Simulation summary

crystal; system; functional; remark; result
amorphous InGaZnO4 generated with a cooling rate of 3 K/ps; "O atom (bonded to 1 In, 1 Ga and 1 Zn; 3.59 Å from the defect) at an O vacancy (charge 0; the missing O was bonded to 3 In and 1 Zn; nearest metals Zn at 1.7 Å, In at 1.8 Å, In at 2.6 Å, In at 3.1 Å and In at 3.3 Å)"; LAK on r2SCAN geometries; "such values missed their lab check; a learned potential made the glass"; C_Q(¹⁷O) 4.96 MHz
amorphous indium gallium zinc oxide with an atomic ratio of In:Ga:Zn = 5:1:3; "O atom (bonded to 3 In and 1 Ga; 3.72 Å from the defect) at interstitial H (charge +1; as a hydroxyl; nearest metals Zn at 2.4 Å, In at 2.5 Å, In at 2.8 Å, In at 3.0 Å and In at 3.1 Å)"; r2SCAN; "such values missed their lab check; a learned potential made the glass; the sign means little, as η is near 1"; "C_Q(¹⁷O) -2.64 MHz; quadrupole asymmetry parameter η 0.90"